* Hg24PdSe32Zn7 in C2: r2SCAN meta-GGA ΔHf -0.36 eV/atom
* CaO4Ru in Cmcm: r2SCAN meta-GGA ΔHf -1.72 eV/atom
* (112)-oriented Ge3Ta5 surface in I4/mcm: r²SCAN+rVV10 γ_surf 2.27 J/m²
* Ag2GeSTe2 in Cmc2_1: r2SCAN meta-GGA ΔHf -0.12 eV/atom